First-principles data

Task: estimate the r2SCAN result for Co3Rb8O8 in I-4 (remark: the magnetic order is undecided).
Answer: total magnetic moment per atom 0.6 Bohr magnetons per atom

Q: What does r²SCAN+rVV10 give for TlSe-type InTlSe2?
A: The total magnetic moment per atom is 0.0 Bohr magnetons per atom.

Q: What does r2SCAN give for Mn3Se2S4 in P3m1 (remark: the magnetic order is undecided)?
A: The total magnetic moment per atom is 1.0 Bohr magnetons per atom.

Q: What does r2SCAN give for BeNaAsO4 in R3?
A: The total magnetic moment per atom is 0.0 Bohr magnetons per atom.

Q: What does r2SCAN give for Ba2CuOsO6 in I4/m (remark: the magnetic order is undecided)?
A: The total magnetic moment per atom is 0.1 Bohr magnetons per atom.

Task: estimate the r2SCAN result for calcite-type ScBO3.
Answer: total magnetic moment per atom 0.0 Bohr magnetons per atom

Q: What does r2SCAN give for TlGd3C in Pm-3m?
A: The total magnetic moment per atom is 0.0 Bohr magnetons per atom.

Q: What does r2SCAN give for MgCdTe2 in P-4m2?
A: The total magnetic moment per atom is 0.0 Bohr magnetons per atom.

Task: estimate the r2SCAN result for MnLa2H6 in Fm-3m.
Answer: total magnetic moment per atom 0.1 Bohr magnetons per atom

Task: estimate the r2SCAN result for AuDyGe in P6_3mc (remark: 4f moments left out).
Answer: total magnetic moment per atom 0.0 Bohr magnetons per atom

Task: estimate the r²SCAN+rVV10 result for BiHgAs in P3m1.
Answer: total magnetic moment per atom 0.0 Bohr magnetons per atom

Q: What does r2SCAN give for CrIn2S4 in Imma (remark: the magnetic order is undecided)?
A: The total magnetic moment per atom is 0.0 Bohr magnetons per atom.

Task: estimate the r2SCAN result for NiLaSb in F-43m.
Answer: total magnetic moment per atom 0.0 Bohr magnetons per atom

Q: What does r²SCAN+rVV10 give for LiCa2C3H in P4/mbm?
A: The total magnetic moment per atom is 0.0 Bohr magnetons per atom.

Task: estimate the r2SCAN result for Ba2Ru2O7 in Ima2.
Answer: total magnetic moment per atom 0.0 Bohr magnetons per atom

Q: What does r²SCAN+rVV10 give for Sr3Y4O9 in R3?
A: The total magnetic moment per atom is 0.0 Bohr magnetons per atom.

Q: What does r2SCAN give for BaNi2Ga5 in Immm?
A: The total magnetic moment per atom is 0.0 Bohr magnetons per atom.

Q: What does r2SCAN give for CrMgO4 in C2/m?
A: The total magnetic moment per atom is 0.0 Bohr magnetons per atom.

Q: What does PBEsol give for SnCo in P2_13?
A: The total magnetic moment per atom is 0.0 Bohr magnetons per atom.

Q: What does r2SCAN give for Pt8CaBaB2 in P6/mmm?
A: The total magnetic moment per atom is 0.0 Bohr magnetons per atom.

Q: What does r²SCAN+rVV10 give for SbClOF8 in Pna2_1?
A: The total magnetic moment per atom is 0.0 Bohr magnetons per atom.

Task: estimate the r2SCAN result for Pd3Mn2 in Cmmm.
Answer: total magnetic moment per atom 0.0 Bohr magnetons per atom

When Co2Y (amorphous) is measured, the saturation moment per atom is 1.07 μB (approximate, moment per Co atom).
Task: estimate the r2SCAN result for C15 Co2Y.
Answer: total magnetic moment per atom 0.7 Bohr magnetons per atom

Task: estimate the r2SCAN result for Ti4FeS8 in C2/m.
Answer: total magnetic moment per atom 0.2 Bohr magnetons per atom

Task: estimate the r²SCAN+U result for Mn16CaO32 in Pm.
Answer: total magnetic moment per atom 0.0 Bohr magnetons per atom

Q: What does r2SCAN give for cubic antiperovskite Mg3PN?
A: The total magnetic moment per atom is 0.0 Bohr magnetons per atom.

Task: estimate the r²SCAN+rVV10 result for C4H12NBr in P4/nmm.
Answer: total magnetic moment per atom 0.0 Bohr magnetons per atom

Q: What does r2SCAN give for LaPt6Ga4 in P-6m2?
A: The total magnetic moment per atom is 0.0 Bohr magnetons per atom.

Q: What does r²SCAN+rVV10 give for chalcopyrite Ga0.5Al0.5As?
A: The total magnetic moment per atom is 0.0 Bohr magnetons per atom.

Task: estimate the r2SCAN result for MgSc2 in Cmcm (remark: the magnetic order is undecided).
Answer: total magnetic moment per atom 0.3 Bohr magnetons per atom

Q: What does r2SCAN give for Ti7Al2O15 in C2/m (remark: the magnetic order is undecided)?
A: The total magnetic moment per atom is 0.1 Bohr magnetons per atom.

Q: What does r²SCAN+rVV10 give for ZnSiAsP in Cc?
A: The total magnetic moment per atom is 0.0 Bohr magnetons per atom.